DFT results

At the DFT-HSE06 level, extra O atom at an interstitial site near the amorphous Al2O3/amorphous InGaZn4O7 interface (z = 0.1 Å into a-Al2O3 (z = 0 at interface 1), nearest bonded atoms 2 O at q = +2, 2 Al and 3 Zn at q = -2) (remark: one site in one model; a metastable level; includes a wider rearrangement of the stack; the defect moves or rebonds away from this site; not converged with the cell's size; this method missed its lab check; includes rebonding) shows a vertical transition level relative to the a-InGaZn4O7 valence band maximum, q = -1 → -2 of 2.62 eV, an E_relax after vertical transition (-1 → -2) of 1.44 eV, a vertical transition level relative to the a-InGaZn4O7 valence band maximum, q = -2 → -1 of 0.29 eV, an E_relax after vertical transition (-2 → -1) of 0.89 eV and a total mass-weighted displacement, -1/-2 of 7.4 amu^½ Å.

According to DFT-HSE06, extra O atom at an interstitial site near the amorphous HfO2/amorphous InGaZn4O7 interface (1.6 Å into amorphous HfO2 from interface 2, bonded to 1 O at charge +2 and to 1 Hf + 1 In + 2 Zn at charge -2) (remark: one site in one model; the glass itself may hold the carrier; its depth differs with its charge; this method missed its lab check; includes rebonding) has a vertical transition level relative to the a-InGaZn4O7 valence band maximum, q = +2 → +1 of 2.94 eV, an E_relax after vertical transition (+2 → +1) of 1.99 eV and a total mass-weighted displacement, +2/+1 of 6.7 amu^½ Å.